Computed values

crystal	case	theory	remark	vertical PL energy, valence band hole captured by the defect at q = +1 [eV]	vertical absorption energy for exciting a valence band electron to the defect at charge +2 [eV]
monoclinic HfO₂	carbon-lanthanum pair (CO–LaHf), 3-coordinate O site, mean O–Hf bond length 2.08 Å, spin-only moments 1 μB (charge +2) and 2 μB (charge +1), charge +2 in a higher-lying local minimum	HSE06 hybrid DFT	it has rearranged away from the named sites; one charge is never the lowest (negative U); the host also self-traps holes; such energies were too low in their lab check	1.01	3.87